Q: What does PBEsol on r2SCAN geometries give for an extra Zr atom in amorphous W39Si23N38 (relaxed from the largest voids, mean over sites) (remark: the same calculation in r2SCAN missed its lab check; a learned potential made the glass; the glass settled further at some sites; single hops understate the barrier to diffusion)?
A: The lowest hopping barrier (single jump) is 2.07 eV and the solution energy at the saddle point of the lowest-barrier hop, relative to bulk Zr is -0.17 eV.

Q: What does rev-vdW-DF2//r2SCAN+rVV10 give for the reaction Sn(CO)* + 4 F* → Sn vacancy + SnF4(CO)(g) at a top Sn atom (originally bonded to 6 F) on (001) SnF4 (periodic surface cell, 1.65 nm² in area) (remark: not checked against measurements; a state may be metastable)?
A: The etch product desorption energy is 3.02 eV.

Q: What does rev-vdW-DF2//r2SCAN+rVV10 give for the reaction OH* + H* → H2O(g) (recombinative desorption) at an adatom and the nearest rest atom (N-H and Ga-OH) on otherwise hydrogen-covered (0001) surface of GaN in its (2 × 2) reconstruction with nitrogen adatoms (slab model with a 1.05 nm² lateral cell) (remark: r2SCAN+rVV10 missed its lab check on barriers; other bonds change too; the saddle may be that of another motion)?
A: The backward barrier from the adsorbed products is 2.44 eV and the energetic span of the reaction path, desorption included (largest rise from any state to a later one) is 3.28 eV.

Q: What does PBEsol on r2SCAN geometries give for Ga interstitial in a-TiO2 (Fermi level at the middle of the band gap) (remark: not checked against measurements; a learned potential made the glass)?
A: The equilibrium charge state is 3 e.

Q: What does r2SCAN ΔSCF on r2SCAN+rVV10 geometries give for a C atom (in C6H13O3V; bonded to 3 H and C; C-C 1.52 Å; one of 2 alike) of the adsorbed product of the step O-VO(OiPr)2* + H → O-VO(OiPr)(OCMe2)* + H2 (earlier: VO(OiPr)3 binds at O-H and loses OiPr as iPrOH) on (101) face of alpha-cristobalite SiO2 carrying 4.9 hydroxyls per square nanometre as single silanols (surface coverage 0.61 nm⁻²) (remark: its lab check passed, but had no case like this; the product may have lower forms)?
A: The C 1s binding energy (referenced to the vacuum level of the adsorbate-free surface, calibrated to one measured line) is 289.78 eV.

Q: What does r2SCAN+rVV10 give for a single Al adatom on W(100) (remark: the slab's magnetism may be an artefact)?
A: The exchange-reaction energy with a surface atom is 0.671 eV.

Task: estimate the HSE06 ΔSCF on r2SCAN+rVV10 geometries result for a C atom (bonded to H and 2 C; one of 5 alike) of intact adsorbed aniline on amorphous Si3N4 with 4.3 F and 4.3 NH per nm² (coverage 0.86 per nm²) (remark: its lab check passed, but had no case like this; one small patch, and a learned potential made the glass; the surface is metastable, as it has a lower form).
Answer: C 1s binding energy (referenced to the vacuum level of the adsorbate-free surface, calibrated to one measured line) 290.01 eV

Task: estimate the ωB97M-V/C-PCM//B3LYP-D4 result for aqueous-phase scission of the indium–nitrogen bond in In(OH)F(H2O)-NHIn(OH)2(H2O) (a molecular model for InN) by HCl (3 more waters included explicitly, 1 mol dm⁻³ etchant with its components already associated, metal first takes up the new ligand) (remark: this method missed its lab check; the metal has fewer neighbors than in many solids, so may react far more easily than its film; the metal may hold too few waters; ωB97M-V's barriers on metals are below measured ones; forms with a further bridge, which can be much lower, were left out).
Answer: lg(k/s⁻¹) per bond from Eyring theory at 25 °C and c(preassociated etchant) = 1 mol/L 0.4

Task: estimate the optB88-vdW//rev-vdW-DF2 result for the reaction MoH2Cp2* → MoHCp2* + H* on Mo(110) precovered with 10.3 CO per nm² (slab area 1.75 × 10⁻¹⁴ cm² per cell) (remark: the same calculation in rev-vdW-DF2 missed its lab check on clean surfaces' barriers; any barrier to entering the layer is left out).
Answer: transition-state level on the energy profile, with the gas-phase reactant as zero -1.07 eV

Q: What does ωB97M-V//ωB97X-D3(BJ) give for the gas-phase protolysis Ru(MeCp)2 + HCl → Ru(MeCp)Cl + MeCpH (MeCpH: 1-methylcyclopentadiene) (remark: this method missed its lab check on activation energies; the saddle lies below the separated products)?
A: The 298 K activation enthalpy for the singlet channel measured from the separated-reactant asymptote is 139.0 kJ mol⁻¹.

Task: estimate the r2SCAN+rVV10 on rescaled rev-vdW-DF2 geometries result for Si at one Ti site 2.2 Å deep in the TiN(100) slab (remark: the same calculation in rev-vdW-DF2 missed its lab check on pure metals; run without spin, though it may be magnetic; reference state: run without spin, though it may be magnetic).
Answer: segregation energy E_seg with respect to the same type of site at a depth of 4.2 Å (negative if this site is favoured) 0.13 eV

Q: What does r2SCAN give for In_W substitutional defect in amorphous WSi2 (average over sites) (remark: not checked against measurements; a learned potential made the glass; some hops differ from the host atom's; only 2 sites gave a value; sites were chosen for an easy hop of the host's atom)?
A: The E_bind to an adjacent W vacancy (> 0 for attraction) is 0.64 eV.

Task: estimate the LAK on r2SCAN geometries result for Cl_O-doped Zn2SnO4 (P4122) at 1.56% O-site occupancy, 7.7×10²⁰ cm⁻³ (periodic array of neutral dopants, site beside 3 Zn and 1 Sn, at the undoped r2SCAN lattice, no spin-orbit coupling) (remark: the same calculation in HSE06 missed its lab check).
Answer: calculated shift in band-gap energy when the undoped host is given as many electrons, balanced by a uniform positive background charge -0.004 eV, blue shift of the absorption edge of the undoped host at the same electron concentration in jellium 0.940 eV, electron effective mass from the plasma frequency (undoped host in jellium, same n) 0.399 m_e and Drude plasma frequency of the pristine host with the same electron concentration and a uniform compensating background 1.63 eV

Q: What does r2SCAN give for an O atom (bonded to 4 Zn; 2.91 Å from the defect) at interstitial H (charge -1; as H on metal; nearest metals Zn at 1.7 Å, Zn at 1.8 Å, Zn at 2.3 Å, Zn at 2.4 Å and Zn at 2.7 Å) in amorphous Ga-Zn oxide (Ga:Zn = 1:1) (remark: not checked against measurements; a learned potential made the glass; usually not the lowest form at this charge; includes a lasting rearrangement of the glass; without the cell's charged background, about 0.2 eV higher per unit of positive charge; with the core hole its sign may differ)?
A: The initial-state O 1s core-level binding energy shift relative to the O average in the defect-free film is 0.27 eV and the defect-induced initial-state shift in the O 1s binding energy of the same atom is -0.16 eV.

Q: What does ωB97X-D3(BJ) give for the homogeneous gas-phase protolytic reaction between TiCl4 and CH3CH2OH producing Ti(CH3CH2O)Cl3 and HCl?
A: The entropy of reaction at 298 K and 1 bar is 1.4 J/(mol K) and the reaction zero-point energy change ΔE_ZPE is -10.8 kJ mol⁻¹.

Q: What does rev-vdW-DF2 give for an ordered monolayer of the carboxylic acid C7H6O2 (R-COOH → RCOO* + ½ H2, R = phenyl) on adsorbate-free Au(111) surface (surface density 3.43 molecules per nm², 1 in each cell) (remark: not checked against measurements; without the herringbone reconstruction)?
A: The SAM formation energy per molecule vs the unfunctionalized surface and gas-phase precursor (negative if exothermic) is 0.09 eV, the monolayer formation energy per unit area from the uncoated surface and the gas (negative if favourable) is 0.3 eV/nm² and the bare-surface work function Φ_0 is 5.47 eV.